DFT results

DFT (PBEsol) gives a two-dimensional (2D) nanosheet of InS (using the InSe cell parameters) a conduction band minimum below the vacuum level of 4.92 eV.
DFT (PBE) predicts that a two-dimensional (2D) nanosheet of MoSeTe (-0.75% in-plane uniaxial strain perpendicular to the shortest lattice vector) (remark: doubtful) has a conduction band minimum below the vacuum level of 4.18 eV.